DFT results

Formula; Case; Functional; Remark; Result
(111)-oriented SrTiO3/LaScO3 perovskite superlattice; cation planes per layer: 2 and 2 alternating, stress: 0, space group: P1, axes: pseudocubic, a ≤ b ≤ c; PBEsol on r2SCAN+rVV10 geometries; not checked against measurements; "average BEC of Ti along a 6.07 e; average Born effective charge of Ti along the b axis 6.08 e; ⟨Z*cc⟩ of Ti 6.03 e; average BEC of Sc along a 4.46 e; average Born effective charge of Sc along the b axis 4.42 e; ⟨Z*cc⟩ of Sc 4.52 e"
SrTiO3 (perovskite, 8 f.u. cell, 3 Zr in place of Ti); SG P1, 1 SQS cell, unstressed, pc axes a ≤ b ≤ c; PBEsol on r2SCAN+rVV10 geometries; not checked against measurements; "average BEC of Ti along a 6.34 e; average Born effective charge of Ti along the b axis 6.35 e; ⟨Z*cc⟩ of Ti 6.28 e; average BEC of O along a -2.93 e; average Born effective charge of O along the b axis -2.94 e; ⟨Z*cc⟩ of O -2.99 e"